Simulation summary

We ran LAK on C on O's site in a stack of amorphous HfO$_2$ between TaN(001) electrodes (2.1 Å from the outermost electrode layer at interface 1, site with 3 Hf + 1 Ta nearest neighbours, areal density 8.0×10¹³ cm⁻²) (remark: one site in one model; not checked against measurements) and found that its energy of formation with respect to graphite and isolated O$_2$ molecules, with the Fermi level set by the electrode is 5.17 eV.

We ran HSE06 on r²SCAN+rVV10 geometries on an unsupported 7-cation-layer (011) slab cleaved from ferroelectric o-Hf$_{0.5}$Zr$_{0.5}$O$_2$ (Pca21) (polarization along the c axis, alternating Hf/Zr layers, bare surfaces) (remark: not checked against measurements; it may have no barrier to the lower form; only metastable) and found that its vacuum-level shift on going from the negatively to the positively polarised face is -1.97 eV.